First-principles data

With PBEsol ΔSCF on r2SCAN+rVV10 geometries, we obtain for a C atom (in C6H19AlN3; bonded to 3 H and N; C-N 1.48 Å; one of 2 alike) of reacted Al(NMe2)3 (turned into C6H19AlN3 (with H from the slab, on Al and O)) on amorphous Al2O3 surface at a coverage of 7.2 OH per nm² (adsorption density 0.90 nm⁻²) (remark: not checked against measurements; one small patch, and a learned potential made the glass; the surface is metastable, as it has a lower form; other products may be lower) a core-level C 1s binding-energy shift (relative to C bonded to 3 H and N in gaseous Al(NMe2)3) of 0.71 eV.